monoclinic Ge₅STe₄ in Cm, No. 8 was studied in HSE06@PBE, where its theoretical smallest direct gap equals 0.591 eV.
Al(Si) in orthorhombic Pt₂Ti₂GeSi in Pmn2₁, No. 31 (1/4 substitution) was studied in r2SCAN, where its lattice constant a equals 3.847 Å, its lattice constant b equals 6.396 Å, its lattice constant c equals 7.462 Å, its mean distance from the doped site to its 9 nearest neighbours equals 2.627 Å and its change in volume per atom equals 0.687 %.